Computed values

[DFT-PBEsol] ZnO (#139), Fe substitutional on Zn (Fe_{Zn}), doped with 6.25% iron and biaxially strained by -0.8% in the (001) plane: a-axis lattice constant = 2.998 Å, c-axis lattice parameter = 4.328 Å, mean distance between the dopant and its 6 nearest neighbours = 2.115 Å, change in cell volume per atom = 0.294 %
[DFT-r2SCAN] ordered Mg₀.₅Cd₀.₅S (#156), P substitutional on S (P_{S}) (next to 3 Cd and 1 Mg), 1 in every 18 substituted: a-axis lattice constant = 4.082 Å, c-axis lattice parameter = 6.678 Å, mean distance between the dopant and its 4 nearest neighbours = 2.517 Å, change in cell volume per atom = 0.212 %
[DFT (LDA)] Mg₃Cd₅Se₂Te₆ (#8), Sb substitutional on Te (Sb_{Te}) (site 6 of 6), 1 in every 18 substituted: a-axis lattice constant = 7.676 Å, b lattice parameter = 4.433 Å, c-axis lattice parameter = 29.26 Å, mean distance between the dopant and its 4 nearest neighbours = 2.712 Å, change in cell volume per atom = -0.184 %
[PBE+D3(BJ)] ordered MoS₁.₅Se₀.₅ (#25): a-axis lattice constant = 3.180 Å, b lattice parameter = 12.27 Å, c-axis lattice parameter = 5.503 Å
[DFT-r2SCAN] Al3As2Sb (Imm2): a-axis lattice constant = 4.130 Å, b lattice parameter = 12.39 Å, c-axis lattice parameter = 5.841 Å, ρ = 3.915 g/cm³, average nearest-neighbour interatomic distance = 2.492 Å, mean bond length at the Al site for 4-fold coordination = 2.532 Å
[DFT-r2SCAN] Mg₄AsBr₃Cl₂ (#157), Se substitutional on Br (Se_{Br}), 1 in every 9 substituted: a-axis lattice constant = 7.478 Å, c-axis lattice parameter = 5.522 Å, mean distance between the dopant and its 3 nearest neighbours = 2.523 Å, change in cell volume per atom = 1.047 %
[DFT-r2SCAN] MoReS₂Te₂ (#44): a-axis lattice constant = 7.036 Å, b lattice parameter = 7.364 Å, c-axis lattice parameter = 10.28 Å
[DFT-PBEsol] Ge3Si3N8 (Pm), S substituting for N (site 3 of 8), 1 in 16: a-axis lattice constant = 7.818 Å, b lattice parameter = 3.078 Å, c-axis lattice parameter = 7.864 Å, mean distance between the dopant and its 3 nearest neighbours = 2.164 Å, change in cell volume per atom = 4.625 %
[r2SCAN+D3(BJ)] BiTeI (#186): a-axis lattice constant = 4.361 Å, c-axis lattice parameter = 14.07 Å, ρ = 6.641 g/cm³, average nearest-neighbour interatomic distance = 3.119 Å, mean spacing of neighbouring layers = 7.036 Å [measured: BiTeI (P3m1): density 6.91 g/cm³ (experimental density)]
[DFT-PBE] antifluorite Be₂B, Ni substitutional on Be (Ni_{Be}), 1 in every 32 substituted: a-axis lattice constant = 4.584 Å, mean distance between the dopant and its 4 nearest neighbours = 1.962 Å, change in cell volume per atom = 0.923 %
[rev-vdW-DF2] Bi2TeSe (P3m1): a-axis lattice constant = 4.356 Å, c-axis lattice parameter = 23.54 Å
[DFT-r2SCAN] Y₆ScGaN₈ (#12): a-axis lattice constant = 22.03 Å, b lattice parameter = 3.369 Å, c-axis lattice parameter = 5.906 Å, β angle of the conventional unit cell = 95.94 °
[DFT-r2SCAN] SnSi₄C₂Ge₃ (#8), P substitutional on Ge (P_{Ge}) (site 3 of 3), 1 in every 9 substituted: a-axis lattice constant = 12.14 Å, b lattice parameter = 3.682 Å, c-axis lattice parameter = 8.933 Å, mean distance between the dopant and its 4 nearest neighbours = 2.339 Å, change in cell volume per atom = -0.980 %
[DFT-PBE] ordered Zr₀.₅Ti₀.₅N (#166): a-axis lattice constant = 3.137 Å, c-axis lattice parameter = 15.30 Å, ρ = 6.380 g/cm³, average nearest-neighbour interatomic distance = 2.192 Å, min. internuclear distance = 2.168 Å
[DFT-PBEsol] cubic perovskite SrTiO₃, La substitutional on Sr (La_{Sr}), doped with 14.3% lanthanum: a-axis lattice constant = 3.898 Å, mean distance between the dopant and its 12 nearest neighbours = 2.709 Å, change in cell volume per atom = 0.176 %
[DFT-PBEsol] Al₂NP (#160): a-axis lattice constant = 3.447 Å, c-axis lattice parameter = 17.43 Å
[DFT-PBEsol] Ga₂AlPAs₂ (#156): a-axis lattice constant = 3.957 Å, c-axis lattice parameter = 9.688 Å, ρ = 4.391 g/cm³, average nearest-neighbour interatomic distance = 2.406 Å, min. internuclear distance = 2.369 Å
[DFT-r2SCAN] In₂AlN₃ (#8), Si substitutional on N (Si_{N}) (site 2 of 6), doped with 8.33% silicon: a-axis lattice constant = 18.08 Å, b lattice parameter = 3.361 Å, c-axis lattice parameter = 5.722 Å, mean distance between the dopant and its 4 nearest neighbours = 2.384 Å, change in cell volume per atom = 5.556 %
[DFT-PBE] HfZrTi₂O₈ (#82): a-axis lattice constant = 4.986 Å, c-axis lattice parameter = 10.56 Å, ρ = 6.243 g/cm³, average nearest-neighbour interatomic distance = 1.904 Å, mean bond length at the Zr site for 8-fold coordination = 2.221 Å
[DFT-r2SCAN] ordered In₀.₅Al₀.₅As (#164), Cd substitutional on Al (Cd_{Al}), 1 in every 9 substituted: a-axis lattice constant = 3.873 Å, c-axis lattice parameter = 6.450 Å, mean distance between the dopant and its 6 nearest neighbours = 2.784 Å, change in cell volume per atom = 1.252 %
[DFT-PBEsol] PbCdTe2 (R-3m): a-axis lattice constant = 4.406 Å, c-axis lattice parameter = 21.47 Å, ρ = 7.930 g/cm³, average nearest-neighbour interatomic distance = 3.067 Å, min. internuclear distance = 3.021 Å
[DFT-r2SCAN] Cd3S2Se (P3m1), As substituting for Se (site 2 of 2), 25% As: a-axis lattice constant = 4.195 Å, c-axis lattice parameter = 20.88 Å, mean distance between the dopant and its 4 nearest neighbours = 2.668 Å, change in cell volume per atom = -0.203 %
[DFT-PBEsol] Pd₆Ge₂Si (#143), As substitutional on Ge (As_{Ge}) (9-fold site), 1 in every 6 substituted: a-axis lattice constant = 6.632 Å, c-axis lattice parameter = 3.439 Å, mean distance between the dopant and its 9 nearest neighbours = 2.537 Å, change in cell volume per atom = 0.133 %
[DFT-PBE] nitratine (NaNO₃), Ca substitutional on Na (Ca_{Na}), 1 in every 8 substituted: a-axis lattice constant = 5.139 Å, c-axis lattice parameter = 17.21 Å, mean distance between the dopant and its 6 nearest neighbours = 2.384 Å, change in cell volume per atom = 0.166 %
[DFT-PBE] Pb6S3SeTe2 (P2/m), Ag substituting for Pb (next to 4 S and 2 Te), 1 in 12: a-axis lattice constant = 7.519 Å, b lattice parameter = 4.433 Å, c-axis lattice parameter = 10.78 Å, mean distance between the dopant and its 6 nearest neighbours = 3.113 Å, change in cell volume per atom = -1.414 %
[DFT-PBEsol] Si2CGe (P3m1): a-axis lattice constant = 3.446 Å, c-axis lattice parameter = 11.80 Å
[DFT-PBE] Sr₂CaO₃ (#164), F substitutional on O (F_{O}) (next to 3 Ca and 3 Sr), biaxial ε_∥ = -2.4% in (0001) ({111} in cubic indices), 1/12 substitution: a-axis lattice constant = 3.508 Å, c-axis lattice parameter = 8.958 Å, mean distance between the dopant and its 6 nearest neighbours = 2.578 Å, change in cell volume per atom = 0.164 %
[DFT-PBE] Ga4Al4As3Sb5 (P1), Zn substituting for Ga (site 1 of 4), 1 in 8: a-axis lattice constant = 4.217 Å, b lattice parameter = 7.407 Å, c-axis lattice parameter = 14.68 Å, mean distance between the dopant and its 4 nearest neighbours = 2.593 Å, change in cell volume per atom = -0.630 %
[PBE+D3(BJ)] ordered GaTe₀.₅Se₀.₅ (#156): a-axis lattice constant = 3.937 Å, c-axis lattice parameter = 16.16 Å
[DFT-r2SCAN] PbSb2O6-type CaSb₂O₆ (#162): a-axis lattice constant = 5.257 Å, c-axis lattice parameter = 5.031 Å [measured: a = 5.22, c = 5.01 Å]
[DFT-PBEsol] Cu₂TlTe₂ (#139), Ni substitutional on Cu (Ni_{Cu}), doped with 10% nickel: a-axis lattice constant = 3.894 Å, c-axis lattice parameter = 15.36 Å, mean distance between the dopant and its 8 nearest neighbours = 2.634 Å, change in cell volume per atom = -0.874 %
[DFT-PBE] TiNbAlC (#187): a-axis lattice constant = 3.076 Å, c-axis lattice parameter = 13.90 Å, ρ = 5.239 g/cm³, average nearest-neighbour interatomic distance = 2.322 Å, min. internuclear distance = 2.109 Å